{"compound": "monoclinic SnONH", "space_group": "C2/m, #12", "method": "r2SCAN+rVV10, at 300 K with vibrations", "V(300 K) from r2SCAN with phonon contributions [Å³/atom]": 11.43}